First-principles data

formula; space group; system; method; remark; result
CoNi; P-6m2; -; DFT-r2SCAN; -; volume per atom 10.6 Å3/atom
monoclinic NaP2S6Sb; No. 4; As(P) (site 1 of 2), substituted fraction x = 1/8; r2SCAN+D3(BJ)-ATM; doubtful: it includes the strain energy of another functional's geometry; substitutional energy 1.02 eV
melilite-type Ge2MnO7Sr2; -; V(O) (q = 0) (site 1 of 3), 48 atoms per supercell, pure elements as reference; DFT-PBEsol; -; defect formation enthalpy ΔHf 3.37 eV
TaRuSi; P21/m; (010) surface, 7.4 Å film; DFT-PBEsol; -; mean density of states in a window of roughly ±0.2 eV centred on EF 0.768 states/eV per atom
orthorhombic Bi2O6Se; No. 68; (110)-oriented surface, 10.7 Å thick layer; SCAN+rVV10; -; IP 6.95 eV
rhombohedral Cr2MnO6Sn; No. 146; Bi(Mn), substituted fraction x = 1/4; DFT-PBEsol; doubtful: the moment doesn't fit the electron count, so bands are partly filled on this k-mesh; "calculated widest band gap in the vicinity of the Fermi level 0.376 eV; calculated highest occupied to lowest unoccupied eigenvalue gap 0.000 eV"
KNa2P; -; (110) film, about 8 Å thick (on the ordered crystal's own axes), with Ag for the outermost Na; DFT-r2SCAN; -; electron work function 3.23 eV
rhombohedral CdS3Zn2; No. 160; (11-20)-oriented surface, 5.8 Å thick layer; HISS; -; electron affinity (EA) 3.26 eV
HfTi4NbN6; P4mm; Pb substituting for Hf, 1 in 4; N12; doubtful: it includes the strain energy of another functional's geometry; substitutional energy 7.60 eV
cubic AlNi2Sc; No. 225; (110)-oriented surface, 4.2 Å thick layer; r2SCAN+rVV10; doubtful; mean density of states in a window of roughly ±0.2 eV centred on EF 0.624 states/eV per atom
tetragonal CaMg3Sr2; No. 123; (110)-oriented surface, 8.6 Å thick layer; DFT-HSE06; -; electron work function 2.93 eV
monoclinic Ir5Nb; No. 10; -; BEEF-vdW; -; volume per atom 15.1 Å3/atom
Sc4Sb2PS; Cmmm; -; DFT-PBEsol; -; bulk modulus B 83 GPa
tetragonal AuCo2Zr2; No. 127; (100)-oriented surface, 10.4 Å thick layer; EAM (force field); -; surface energy γ 1.73 J/m²
monoclinic InSbSn2Te5; No. 4; atomically thin sheet, 2L; HISS+SOC; -; IP 4.77 eV
Cu8Pd; -; (100)-oriented film, ~12 Å thick ({110} of the parent cubic lattice); WC; -; electron work function 4.45 eV
CaPd3Ti4O12; Im-3; Sb substituting for Ti, 1 in 8; DFT-r2SCAN; -; "unit-cell parameter a 7.534 Å; mean distance between the dopant and its 6 nearest neighbours 1.986 Å; change in average atomic volume 1.162 %"
SnSb2Te4; R-3m; P substituting for Sn, 1 in 4; r2SCAN+rVV10; -; "unit-cell parameter a 4.326 Å; lattice parameter c 41.88 Å; mean distance between the dopant and its 6 nearest neighbours 3.080 Å; change in average atomic volume -0.786 %"
Sc2Pd4Zn3; C2/m; -; WC; -; mean density of states in a window of roughly ±0.4 eV centred on EF 0.364 states/eV per atom
rhombohedral C3Nb3Zr; No. 160; -; r2SCAN-L; -; mean density of states in a window of roughly ±0.4 eV centred on EF 0.553 states/eV per atom
PdBiSe; P3m1; neutral Se vacancy, 27-atom cell, from the pure elements; DFT-r2SCAN; -; defect formation enthalpy ΔHf 1.44 eV
rhombohedral HoSe2Tl; No. 166; (11-20)-oriented surface, 4.1 Å thick layer; SevenNet-0 (machine-learned potential); -; surface energy γ 0.37 J/m²
tetragonal PPd4; No. 88; -; MACE-MPA-0 (machine-learned potential); -; lowest optical-branch frequency at the BZ center (negative for an imaginary mode) 72.41 1/cm
orthorhombic AlMgPt; No. 62; Al(i) (q = 0), 24 atoms per supercell, pure elements as reference; PET-MAD-S 1.6 (machine-learned potential); -; defect formation enthalpy ΔHf 1.77 eV